DFT results

Crystal	Symmetry	Method	Formation energy [eV per atom]
tetragonal Cu2TaYSi4	P4mm	PBEsol	-0.44